Computed values

Task: estimate the HSE result for the (100) surface plane of RbAgGaF₆ (space group C2) (11.5-Å-thick slab) (remark: doubtful: it includes the strain energy of another functional's geometry).
Answer: surface formation energy 0.18 J/m²

Task: estimate the GGA-PBEsol result for the (100) surface plane of Cd₃Hg₂S₄Se (space group I4̄m2) (6.3-Å-thick slab).
Answer: surface formation energy 0.37 J/m²

Task: estimate the HSE result for the (101̄0) surface plane of BaRh₂In (space group P6₃/mmc) (8.0-Å-thick slab) (remark: doubtful: it includes the strain energy of another functional's geometry).
Answer: surface formation energy 1.14 J/m²

Q: What does MACE-MPA-0 (machine-learned potential) give for the (001) surface plane of GdScGe (space group I4/mmm) (15.5-Å-thick slab)?
A: The surface formation energy is 0.67 J/m².

Q: What does r²SCAN give for the (110) surface plane of RuIr₈ (space group I4/mmm) (5.7-Å-thick slab)?
A: The surface formation energy is 3.12 J/m².

Q: What does HSE give for the (010) surface of MgCd4Se5 (space group Cm) (4.3 Å film)?
A: The surface formation energy is 0.28 J/m².

Q: What does AM05 give for the (101̄0) surface plane of Pb₄S₂SeTe (space group R3̄m) (5.0-Å-thick slab) (remark: doubtful: it includes the strain energy of another functional's geometry)?
A: The surface formation energy is 0.31 J/m².

Task: estimate the EAM (force field) result for the (101̄1) surface plane of Ti₂Ta (space group P6/mmm) (4.5-Å-thick slab) (remark: doubtful: the cells may differ in a second way, such as a distortion that only some of them made, so their differences needn't come from the stated change).
Answer: surface formation energy 1.47 J/m²